Calculated properties

[DFT-r2SCAN] hexagonal WC (P-6m2), V substituting for W, 1 in 18: DOS within ~0.4 eV of EF = 0.196 states/eV per atom
[DFT-HSE06] tetragonal Zn3Zr2Sc (P4/mmm, tetragonal): DOS within ~0.4 eV of EF = 0.506 states/eV per atom
[DFT-PBEsol] tetragonal AuNiTaTi (P4mm, tetragonal): DOS within ~0.4 eV of EF = 0.538 states/eV per atom
[DFT (LDA)] In5Bi2Te (Fmm2), neutral In vacancy (next to 4 In and 1 Te), 32-atom cell: DOS within ~0.4 eV of EF = 0.433 states/eV per atom